Computed values

Al6AgAu (space group P4/mmm) was studied in MACE-MPA-0 (machine-learned potential), where its formation energy referenced to the Pm-3m phases of Al3Ag and Al3Au equals 2.878 meV atom⁻¹.